Compound; Space group; Case; Theory; Remark; Result
a-InGaZnO (In:Ga:Zn = 2:1:1); -; "O atom (bonded to 3 In; 3.56 Å from the defect) at an O vacancy with one H 2.1 Å away (charge -1; as H on metal; the missing O was bonded to 2 Ga and 1 Zn; the metals nearest to the vacant site are Ga at 1.6 Å, Zn at 1.9 Å, Ga at 1.9 Å, Ga at 2.7 Å and Zn at 3.4 Å)"; HSE06 on r2SCAN geometries; "such values missed their lab check; a learned potential made the glass; it may ionize in a larger cell; metals trap two of the electrons, and in HSE06 such forms are almost never as stable as charge +1"; ¹⁷O quadrupole coupling C_Q (eQV_zz/h) 4.12 MHz
the reaction AlH3(N(CH3)3)* → AlH2(N(CH3)3)* + H* on Rh(111) precovered with 11.9 Al per nm²; -; 1.01 nm² cell; harmonic transition-state theory on RPBE//rev-vdW-DF2; "the barrier may be too high, as the path starts above the reactants' lowest state; the surface itself rearranges; the layer rearranges into a higher form than its reference, and a lower one may exist; the search may have missed a lower arrangement of the layer; may be too fast, as any rise to the separated fragments isn't counted"; "log10 of the rate constant of the forward reaction in s⁻¹ at 200 °C 4.7; log10 of the rate constant of the forward reaction in s⁻¹ at 300 °C 6.2; log10 of the rate constant of the forward reaction in s⁻¹ at 400 °C 7.2; log10 of the reaction probability per incident gas molecule at 300 °C -4.1"
amorphous gallium-zinc oxide (2:1 Ga:Zn); -; "Ga atom (bonded to 5 O; 3.46 Å from the defect) at an O vacancy (charge +2; the missing O was bonded to 2 Ga and 1 Zn; nearest metals Ga at 1.9 Å, Ga at 2.1 Å, Zn at 2.5 Å, Ga at 3.4 Å and Ga at 3.5 Å)"; r²SCAN; "such values missed their lab check; a learned potential made the glass"; "nuclear quadrupole coupling constant C_Q of ⁷¹Ga 7.2 MHz; ηQ 0.53"
Mo₂C; Pbcn; Mg diffusion via vacancies, on the Mo site, paired with a V_Mo, axes a < c < b; RPBE on r2SCAN geometries; the same calculation in r2SCAN missed its lab check; extrinsic diffusion activation energy (fixed vacancy concentration) 2.57 eV
TiSi; Pnma; randomly distributed substitutional F on Si sites, 12% of Si sites, equivalent to 6.2 per 100 total lattice sites; PBEsol; many defects may have changed form on relaxing; "RMS atomic displacement from lattice sites 0.24 Å; largest principal strain against the equal-volume perfect lattice in any cell, good to 2 points 0.9 %"
alpha-quartz SiO2; P3221; Re on Si's site, charge +1, spin 1, about C2 symmetry, nucleus: O with 1 Si at 1.66 Å and 1 Re at 1.82 Å, 1.82 Å from the atom with the most spin, mean of 2 alike; DD-PBE0 on HSE06 geometries; -; "isotropic ¹⁷O HFCC -5.99 MHz; ¹⁷O dipolar hyperfine coupling T (A∥ = a_iso + 2T) 5.82 MHz; nuclear quadrupole coupling constant of ¹⁷O -5.11 MHz; net spin within the atom's Voronoi cell 0.125 electrons"
alpha-Al₂O₃; -; nearest-neighbor Hf_Al–Oᵢ pair, charge +2, spin 1/2, about C1 symmetry, nucleus: Hf with 7 O at 1.98 to 2.45 Å, part of the defect, 2.45 Å from the atom with the most spin; r2SCAN on HSE06 geometries; the isotropic part lacks core polarization; "¹⁷⁷Hf isotropic hyperfine parameter a_iso -3.46 MHz; ¹⁷⁷Hf anisotropic hyperfine parameter b (A∥ = a + 2b) -0.35 MHz"
a regular Al-O bond near the interface of amorphous Al2O3 on amorphous SiO2; -; 0.1 Å into the amorphous Al2O3 from interface 2, total charge 0, reaction: Al-O + H2 → Al-H + H-O; HISS; "one path at one site in one model; the bonds that change differ from those named; more than one step, with one saddle converged; not checked against measurements"; transition-state energy relative to the isolated neutral site and gas-phase H₂ 2.61 eV